Within DFT-r2SCAN, Zr5Sb4 in P63/mcm is found to have a shear modulus of 51 GPa and a Young's modulus of 134 GPa. Within DFT-r2SCAN, orthorhombic Sc₅As₂Se in Pnma is found to have a shear modulus of 47 GPa and a Young's modulus of 120 GPa. monoclinic CdZn₂S₃ in Cc was studied in DFT-r2SCAN, where its shear modulus equals 28 GPa and its Young's modulus equals 74 GPa. cubic CaLa₃₁ in Pm3̄m was studied in DFT-r2SCAN, where its shear modulus equals 15 GPa and its Young's modulus equals 36 GPa. cubic Sr₃GaO in Pm3̄m was studied in DFT-r2SCAN, where its shear modulus equals 29 GPa and its Young's modulus equals 72 GPa. monoclinic GdNiO₂ in P2₁/m was studied in DFT-r2SCAN, where its shear modulus equals 36 GPa and its Young's modulus equals 100 GPa. Within DFT-r2SCAN, Ca₃Al₂Ge₃O₁₂ garnet is found to have a shear modulus of 94 GPa and a Young's modulus of 234 GPa. Within DFT-r2SCAN, orthorhombic Cu₆ZnAl₆ in Immm is found to have a shear modulus of 35 GPa and a Young's modulus of 95 GPa. Within DFT-r2SCAN, cubic Mg₃Ir₃Si₈ in F4̄3m is found to have a shear modulus of 61 GPa and a Young's modulus of 161 GPa. orthorhombic ZrMoGe in Pnma was studied in DFT-r2SCAN, where its shear modulus equals 97 GPa and its Young's modulus equals 246 GPa. orthorhombic CdTi₂O₅ in Cmcm was studied in DFT-r2SCAN, where its shear modulus equals 52 GPa and its Young's modulus equals 142 GPa. Within r²SCAN+U, tetragonal GaCrSbO₆ in P4₂nm is found to have a shear modulus of 98 GPa and a Young's modulus of 257 GPa. Within DFT-r2SCAN, Lu2ZrO5 in P1 is found to have a shear modulus of 72 GPa and a Young's modulus of 188 GPa. Within r²SCAN+rVV10, monoclinic tetraarsenic pentasulfide in P2₁/m is found to have a shear modulus of 9 GPa and a Young's modulus of 21 GPa. Within r²SCAN+U, triclinic Fe₄Ti₂O₉ in P1 is found to have a shear modulus of 63 GPa and a Young's modulus of 170 GPa. YSbO4 in P-1 was studied in DFT-r2SCAN, where its shear modulus equals 67 GPa and its Young's modulus equals 177 GPa.